CuAsTe<sub>3</sub> (space group Cmc2<sub>1</sub>) by DFT (PBEsol) -> heat of formation 0.04 eV/atom
EuMg<sub>2</sub>Sb<sub>2</sub> (space group P-3m1) by hybrid DFT (HSE06) -> density of states within about 0.4 eV of the Fermi energy 0.008 states/eV per atom, maximum site-projected spin moment 6.983 μB
In<sub>2</sub>Ga<sub>3</sub>AlSb<sub>6</sub> (space group P-4m2) by PET-MAD-S 1.6 (machine-learned potential) -> elastic modulus C<sub>44</sub> 32.39 GPa, Poisson's ratio from the Hill-averaged bulk and shear moduli 0.272, empirically estimated Vickers hardness 3.734 GPa
HfSn<sub>2</sub>Se<sub>6</sub> (space group P-3m1), neutral missing Se atom (site 3 of 3), relative to the pure elements, supercell of 36 atoms by r²SCAN+D3(BJ) -> formation energy 1.65 eV
La4ZnCdAs8 (space group I-42m) by r²SCAN-L -> theoretical energy band gap 0.00 eV
Rb<sub>2</sub>AgRhCl<sub>6</sub>(1 1 0) surface (space group Fm-3m), 14.0 Å thick by vdW-DF -> E<sub>vac</sub> − E<sub>CBM</sub> 5.41 eV
Y<sub>3</sub>TaO<sub>7</sub> (space group P-1), Cl replacing O (site 1 of 7), 1 out of 28 by BEEF-vdW (remark: doubtful: it includes the strain energy of another functional's geometry) -> substitution energy 3.59 eV
SrRuPb<sub>2</sub>O<sub>6</sub>(0 0 1) surface (space group P2<sub>1</sub>/c), 8.3 Å thick by DFT (PBEsol) -> net magnetization 0.05 μ_B/atom
ZnPbTi<sub>4</sub>N<sub>2</sub> (space group P-6m2), Al replacing Ti (site 2 of 2), 1 out of 16 by r²SCAN+rVV10 -> substitution energy 2.28 eV
Sc<sub>3</sub>ZnAl<sub>3</sub>Ge<sub>2</sub> (space group P-62m) by MACE-MPA-0 (machine-learned potential) -> elastic modulus C<sub>44</sub> 69.23 GPa, Poisson's ratio from the Hill-averaged bulk and shear moduli 0.260, polycrystalline longitudinal elastic wave velocity v<sub>l</sub> 5.986 km/s, v<sub>t</sub> (polycrystal) 3.407 km/s, Θ<sub>D</sub> (elastic) 432.6 K
MgNi4P2 (space group R-3m) by DFT (LDA) (remark: doubtful: it includes the strain energy of another functional's geometry) -> heat of formation -0.47 eV/atom
Ta<sub>4</sub>Nb<sub>2</sub>C<sub>5</sub>(1 1 0) surface (space group C2/m), 9.0 Å thick by hybrid DFT (HSE06) -> theoretical energy band gap 0.00 eV
ScMg<sub>2</sub>Cu<sub>2</sub> (space group P-1) by MACE-MPA-0 (machine-learned potential) (remark: doubtful: the cells may differ in a second way, such as a distortion that only some of them made, so their differences needn't come from the stated change) -> G<sub>VRH</sub> 27.26 GPa, Hill Young's modulus E<sub>H</sub> 70.81 GPa
AuGaS<sub>2</sub> (space group Ibam) by PET-OMat-S+D3(BJ) (machine-learned potential) -> heat of formation -0.52 eV/atom
scandium oxyiodide, F replacing O (site 2 of 2) in a sheet, 1 out of 8 by DFT (r2SCAN) (remark: doubtful: the moment doesn't fit the electron count, so bands are partly filled on this k-mesh) -> net spin magnetisation per cell 0.778 μB, maximum site-projected spin moment 0.135 μB
Hf<sub>4</sub>InN<sub>3</sub> (space group P6<sub>3</sub>/mmc) by DFT (LDA) -> density of states within about 0.4 eV of the Fermi energy 0.248 states/eV per atom
HgPbTe2 (space group P4/mmm) by DFT (LDA) -> energy of mixing ΔE<sub>mix</sub> (reference states: PbTe and HgTe, both in space group Fm-3m) 60.99 meV per atom, G<sub>VRH</sub> 18.52 GPa, Hill Young's modulus E<sub>H</sub> 50.22 GPa, v<sub>t</sub> (polycrystal) 1.401 km/s, Θ<sub>D</sub> (elastic) 152.5 K
Mo7Ag (space group P4/mmm), neutral C interstitial, 32-atom cell by SG4 -> density of states within about 0.4 eV of the Fermi energy 0.792 states/eV per atom
Fe<sub>6</sub>BSi<sub>2</sub> (space group P31m) by hybrid DFT (HSE06) -> density of states within about 0.4 eV of the Fermi energy 0.271 states/eV per atom, degree of spin polarisation around E<sub>F</sub> -46.42 %, maximum site-projected spin moment 2.687 μB
Zr<sub>5</sub>Se<sub>4</sub>(1 1 0) surface (space group I4/m), 21.9 Å thick by hybrid DFT (HSE06) -> theoretical energy band gap 0.00 eV
MnFe<sub>5</sub>Ni<sub>4</sub> (space group P4/mmm) by MACE-MPA-0 (machine-learned potential) -> bulk modulus B<sub>0</sub> 150 GPa
Pb<sub>2</sub>CdO<sub>2</sub>I<sub>2</sub> (space group C2/m), sheet, layer count 2 by rVV10 -> ionization potential (IP) 5.77 eV
A15 Mo<sub>3</sub>Sn by DFT (LDA) -> density of states within about 0.4 eV of the Fermi energy 0.585 states/eV per atom
MgYPd<sub>2</sub>(1 1 0) surface (space group P4/mmm), 7.1 Å thick by DFT (LDA) -> density of states within about 0.2 eV of the Fermi energy 0.515 states/eV per atom
TiPd<sub>5</sub>Si (space group P4/mmm), neutral missing Pd atom (11-fold site), relative to the pure elements, supercell of 28 atoms by MACE-MPA-0 (machine-learned potential) -> formation energy 1.92 eV
Mo6CoIr (space group Pm-3) by DFT (PBEsol) -> net magnetization 0.24 μ_B/atom
MnAlSi (space group Pnma) by DFT (PBEsol) -> Θ<sub>D</sub> (elastic) 765.2 K
Pd<sub>2</sub>AuSi<sub>4</sub> (space group R-3m), Ge replacing Si (7-fold site), 1 out of 28 by r²SCAN+SOC (remark: doubtful: it includes the strain energy of another functional's geometry) -> substitution energy 0.26 eV
CaRuIrSi<sub>2</sub>(1 0 0) surface (space group I-4m2), 4.1 Å thick by HSE12s -> density of states within about 0.2 eV of the Fermi energy 0.546 states/eV per atom
TaIrSi (space group Pnma), neutral missing Ta atom, 24-atom simulation cell by DFT (r2SCAN) -> density of states within about 0.4 eV of the Fermi energy 0.425 states/eV per atom
HfZr<sub>3</sub>Pd<sub>4</sub>Ge<sub>4</sub> (space group Cm) by PET-OMAD-S (machine-learned potential) -> average volume per atom 17.2 Å³/atom
NbVSi(0 0 1) surface (space group Pnma), 7.9 Å thick by N12 (remark: doubtful: it includes the strain energy of another functional's geometry) -> surface energy γ 3.20 J/m2